DFT results

- LiNbO2 [R3m, rhombohedral]: r2SCAN+rVV10 mass density 5.74 g cm⁻³, energy above the convex hull of competing phases 27 meV atom⁻¹, crystal binding energy relative to isolated atoms 6.15 eV atom⁻¹
- LuAgMg4S6 [Fddd, orthorhombic]: r2SCAN formation energy per atom -1.59 eV atom⁻¹
- La3BiThO4Te [Pm, monoclinic]: HSE06 magnetic moment 0.00 μB/atom
- (NO)(BF4) [P212121, orthorhombic]: HSE06 calculated minimum direct energy gap 5.22 eV
- Y3Zn2Al2Ge4As [P2/m, monoclinic]: r2SCAN magnetic moment 0.00 μB/atom
- Ca2Pd2Sn [C2/c, monoclinic]: r2SCAN K0 66 GPa
- MgAl3 [P3m1, trigonal]: r2SCAN magnetic moment 0.00 μB/atom
- Cu2BeO2 [I4/mmm, tetragonal]: r2SCAN atomic volume 12.9 Å3/atom